DFT results

formula & space group & theory & result \\
\hline
CaZn$_{2}$GaGe & Imm2 & r²SCAN & volume-normalized absorption cross section of a small nanosphere in water (400–700 nm) 9.2 μm²/μm³; volume-normalized absorption cross section of a small nanosphere in water (700–1350 nm) 6.6 μm²/μm³ \\
RbBiCrCl$_{6}$ & C2 & HSE & theoretical E$_{gap}$ 3.18 eV \\
PdAlSi & F$\bar{4}$3m & r²SCAN & volume-normalized absorption cross section of a small nanosphere in water (400–700 nm) 24 μm²/μm³; volume-normalized absorption cross section of a small nanosphere in water (700–1350 nm) 3.8 μm²/μm³ \\
Cs$_{2}$GaNpBr$_{6}$ & C2/m & r2SCAN+U & formation energy from the elements -1.74 eV per atom \\
KAg2Hg2F7 & Imm2 & r²SCAN & E$_{hull}$ 62 meV/atom; cohesive energy of the solid 2.77 eV per atom; mass per unit volume 6.45 g/cm3; DFT+SOC formation energy -1.627 eV per atom \\
RbPt$_{2}$S$_{3}$ & R$\bar{3}$m & r²SCAN & bulk modulus B 36 GPa \\
Co2Pd & Pnma & r²SCAN & mean Bader basin volume V$_{Bader}$ of Co 10.9 Å^3; mean Bader basin volume V$_{Bader}$ of Pd 15.2 Å^3 \\
C11H8IN3O & P-1 & r2SCAN+rVV10 & shear elastic modulus 5.0 GPa; Young's modulus (Y) 13.3 GPa; Poisson's ratio σ 0.34; mass per unit volume 2.10 g/cm3; bulk modulus −V(∂P/∂V) 12.7 GPa; universal elastic anisotropy (A$_{U}$) 8.8 \\
Zr3NbSn2C2 & P3m1 & r²SCAN & number of 5p electrons per tin atom in filled states 2.7; occupied Sn 5p band center relative to the Fermi level -3.17 eV; number of 2p electrons per carbon atom in filled states 3.2; occupied C 2p band center relative to the Fermi level -3.75 eV \\
CaAu$_{4}$Bi & F$\bar{4}$3m & r²SCAN & density of states at the Fermi level with spin-orbit coupling 0.49 per eV per atom \\
Na$_{4}$MgGe$_{2}$Se$_{6}$ & C2 & r²SCAN & mean Bader basin volume V$_{Bader}$ of Na 10.0 Å^3; mean Bader basin volume V$_{Bader}$ of Mg 6.5 Å^3; mean Bader basin volume V$_{Bader}$ of Ge 16.3 Å^3; mean Bader basin volume V$_{Bader}$ of Se 39.4 Å^3 \\
Ni5SnP & P4/mmm & r²SCAN & ε$_{1}$ at 633 nm -6.7; ε″(633 nm) 18 \\